Computed values

Calculations on Ga7As4Sb3 [R3m] with r²SCAN (remark: without LO-TO splitting) yield a highest zone-center phonon frequency of 262 cm⁻¹.
With r²SCAN, we obtain for sphalerite zinc monoselenide (biaxially strained by -1% in the (110) plane) a density of 5.340 g/cm³, a mean distance to the nearest neighbour of 2.439 Å, a shortest distance from Se to its first shell of neighbours of 2.439 Å, a longest distance from Se to its first shell of neighbours of 2.447 Å and a strain normal to the (110) plane of 0.779 %. As measured, unstrained ZnSe (zincblende, F-43m) has a density of 5.262 g/cm³.
With GGA-PBEsol, we obtain for Ga7NAs6 [R3] a volume of 20.6 Å³ per atom.
Calculations on ordered GeSe0.25S0.75 [Pm] with r²SCAN-L (remark: doubtful) yield a hole mass (harmonic mean over directions) of 1.394 m_e.
With GGA-PBEsol, we obtain for In2Ga5P3As4 [R3m] a hole mass (harmonic mean over directions) of 0.094 m_e.
Calculations on IrNiSb [P4/nmm] with LDA (VWN) yield a density of states within about 0.2 eV of the Fermi level of 0.175 states/eV per atom.
Calculations on AgGaPH [P3m1] with rMS-RPBEl yield a hole mass (harmonic mean over directions) of 0.298 m_e.
Calculations on Hf4IrAu [P4/mmm] ([001] axis strained by +3%, remaining dimensions unchanged) with r²SCAN yield a density of states within about 0.2 eV of the Fermi level of 0.492 states/eV per atom and a uniaxial stress, positive in tension of 5.483 GPa.
Calculations on In4AlPAs4 [I-4m2] with r²SCAN yield a hole mass (harmonic mean over directions) of 0.115 m_e.
With r²SCAN, we obtain for Sr2ScSbO6 [I4/m] (biaxially strained by +1.6% in the (110) plane) a calculated band gap of 4.27 eV.
Calculations on Ca3Se2Te [P-3m1] (pressure: 1 GPa) with r²SCAN yield a volume of 27.7 Å³ per atom.
With GGA-PBEsol, we obtain for ordered Ta0.25Nb0.75C [Pm-3m] (remark: without LO-TO splitting) a highest zone-center phonon frequency of 603 cm⁻¹.
With rVV10, we obtain for Pb3SeTe2 [Immm] (+2% biaxial strain in (001), no Poisson relaxation) a calculated smallest direct gap of 0.546 eV.
With GGA-PBEsol, we obtain for Ga3AsBi2 [I-4m2] (remark: without LO-TO splitting) a highest zone-center phonon frequency of 221 cm⁻¹.
Calculations on Ni5AuSn6 [R-3] with vdW-DF-cx yield a calculated band gap of 0.00 eV.
Calculations on PdInSn [F-43m] with HSE yield a formation energy of -0.52 eV per atom.
Calculations on Ga5NP4 [R3m] with GFN1-xTB (tight binding) yield a lowest optical phonon at the zone centre (negative if imaginary) of 49.80 cm⁻¹.
With GGA-PBEsol, we obtain for BaRuIn3 [Pm-3m] a bulk modulus of 68 GPa.
With MS-PBEl, we obtain for 1T-manganese diselenide [P-3m1] a density of states within about 0.2 eV of the Fermi level of 0.232 states/eV per atom, a mean Fermi velocity of 3.971 10⁵ m/s, a spin polarisation near the Fermi level of 80.62 % and a largest spin moment on one atom of 3.270 μB. In experiments on MnSe2 (pyrite, Pa-3), the ordered moment is 5 μB (for Mn).
With HSE, we obtain for AlBP2 [P3m1] a calculated band gap of 1.20 eV.
With r²SCAN, we obtain for InAl3SbAs3 [P3m1] (biaxially strained by -1.5% in the (10-10) plane) (remark: without LO-TO splitting) a highest zone-center phonon frequency of 383 cm⁻¹.
Calculations on Ga4NAs3 [Cm] with r²SCAN yield a lattice constant a of 12.57 Å, a lattice constant b of 3.817 Å, a lattice constant c of 6.602 Å, a density of 5.520 g/cm³, a mean distance to the nearest neighbour of 2.205 Å and a β of the conventional cell of 100.5 °.
Calculations on ScHfRuCu [F-43m] with r²SCAN yield a resistivity at 300 K of 14.3 μΩ cm.
With DFT-LDA, we obtain for CdHg2STe2 [C222] a density of states within about 0.2 eV of the Fermi level of 0.037 states/eV per atom.